Calculations on the (11-20) surface of NiFe (P-6m2) (6.2 Å film) with DFT-PBEsol yield a density of states within about 0.2 eV of the Fermi level of 1.057 states/eV per atom and a largest spin moment on one atom of 2.949 μB. With DFT (LDA), we obtain for the L21 AlMn2V (110) surface (8.1 Å thick film) (remark: doubtful) a density of states within about 0.2 eV of the Fermi level of 1.022 states/eV per atom, a spin polarisation near the Fermi level of -36.91 % and a largest spin moment on one atom of 2.032 μB. With vdW-DF-cx, we obtain for the C40 TaSi2 (0001) surface (10.9 Å thick film) a density of states within about 0.2 eV of the Fermi level of 0.713 states/eV per atom. Calculations on a sheet of VSnS4 (C2/m) (1 layer) with PBE+D3(BJ) yield a density of states within about 0.2 eV of the Fermi level of 0.440 states/eV per atom, a spin polarisation near the Fermi level of 69.49 % and a largest spin moment on one atom of 0.739 μB. With DFT (LDA), we obtain for a 2D form of SnHfSe2Te2 (Pm, No. 6) (1L nanosheet) a density of states within about 0.2 eV of the Fermi level of 0.206 states/eV per atom. With DFT-PBE, we obtain for the In (10-10) surface (P6_3/mmc, No. 194) (14.5 Å thick film) a density of states within about 0.2 eV of the Fermi level of 0.471 states/eV per atom. With DFT-r2SCAN, we obtain for hexagonal WN (P-6m2, No. 187) a density of states within about 0.2 eV of the Fermi level of 0.494 states/eV per atom and a mean Fermi velocity of 7.362 10⁵ m/s. With DFT-PBE, we obtain for the CsCl-type CuPd (110) surface (6.3 Å thick film) (remark: doubtful) a density of states within about 0.2 eV of the Fermi level of 0.713 states/eV per atom. Calculations on CaBe2Ge2 (P4/nmm) with PBE+D3(BJ) yield a density of states within about 0.2 eV of the Fermi level of 0.171 states/eV per atom. With DFT-r2SCAN, we obtain for Th2Al (I4/mcm) a density of states within about 0.2 eV of the Fermi level of 0.886 states/eV per atom. With DFT-PBE, we obtain for the ZrHf3CN (010) surface (Amm2, No. 38) (7.5 Å thick film) a density of states within about 0.2 eV of the Fermi level of 0.832 states/eV per atom. Calculations on the CrSi (001) surface (P2_13, No. 198) (4.5 Å thick film) with DFT-r2SCAN (remark: doubtful) yield a density of states within about 0.2 eV of the Fermi level of 0.482 states/eV per atom.